DFT results

## ordered Rb<sub>0.5</sub>Li<sub>0.5</sub>Cl (P4/nmm, no. 129)
r²SCAN results
lowest zone-center optical phonon frequency (negative if imaginary): 40.47 cm⁻¹

## ZrCuIn (P6<sub>3</sub>mc, no. 186), on the lattice of ZrAuIn
HSE results
lowest zone-center optical phonon frequency (negative if imaginary): 86.19 cm⁻¹

## InGaAl2Sb2As2 (Cm)
HSE results
lowest zone-center optical phonon frequency (negative if imaginary): 44.08 cm⁻¹

## WZr2S3Se3 (P3m1)
r2SCAN+rVV10 results
lowest zone-center optical phonon frequency (negative if imaginary): 23.63 cm⁻¹

## PbSb<sub>2</sub>S<sub>4</sub> (R-3m, no. 166)
rVV10 results
lowest zone-center optical phonon frequency (negative if imaginary): 33.14 cm⁻¹

## MgGa2PbN4 (I-42m, #121), at the lattice parameters of MgGa2SnN4
r²SCAN results
lowest zone-center optical phonon frequency (negative if imaginary): 139.2 cm⁻¹

## calcium iodide (CaI<sub>2</sub>) (P-62m, no. 189)
GGA-PBEsol results
lowest zone-center optical phonon frequency (negative if imaginary): -31.44 cm⁻¹
average high-frequency dielectric constant: 5.423
mean long-wavelength refractive index: 2.329
signed birefringence (n<sub>ε</sub> − n<sub>ω</sub>): -0.022
experiment: CaI2 (P-3m1): refractive index = 1.8 (at 410 nm)

## BaCa<sub>2</sub>O<sub>3</sub> (Immm, no. 71), on the lattice of BaSr2O3
HSE results
lowest zone-center optical phonon frequency (negative if imaginary): -147.1 cm⁻¹

## lutetium hexaboride (LuB<sub>6</sub>) (Pm-3m, no. 221)
PET-OMat-S (machine-learned potential) results
lowest zone-center optical phonon frequency (negative if imaginary): 10.45 cm⁻¹

## InAlNSb (P222<sub>1</sub>, no. 17)
MACE-MPA-0 (machine-learned potential) results
lowest zone-center optical phonon frequency (negative if imaginary): 31.50 cm⁻¹

## calcio-olivine (dicalcium silicate)
r²SCAN results
lowest zone-center optical phonon frequency (negative if imaginary): 76.52 cm⁻¹
average high-frequency dielectric constant: 2.822
mean long-wavelength refractive index: 1.680
experiment: refractive index = 1.645 (γ (shannonite), at 589 nm, middle principal value)

## WNb<sub>2</sub>CN<sub>2</sub> (Amm2, no. 38)
GGA-PBEsol results
lowest zone-center optical phonon frequency (negative if imaginary): 223.5 cm⁻¹